| Formula | System | Theory | Mean electronic relative permittivity | Long-wavelength refractive index (mean over directions) | measured |
|---|---|---|---|---|---|
| α-silicon nitride | +2.25% [0001]/[112̄0] shear strain | r²SCAN+D3(BJ)-ATM | 4.019 | 2.005 | unstrained Si3N4 (amorphous): electronic permittivity = 3.8; unstrained Si3N4 (α, P31c): refractive index = 2.1 (single crystal) |